1. Mg3MnFe2Pt6 in Cmmm: r2SCAN (remark: not the ground state) volume 15.0 Å³ per atom